First-principles data

a-Si0.8Al0.2O1.9
functional: r²SCAN
remark: a learned potential made the glass
formation energy per atom: -2.929 eV atom⁻¹